Simulation summary

Within r²SCAN, ThSm2S5 (Pnma) is found to have a bulk modulus K of 77 GPa.

ThMn12-type YFe12 (I4/mmm) was studied in r²SCAN, where its enthalpy of formation equals 0.03 eV per atom.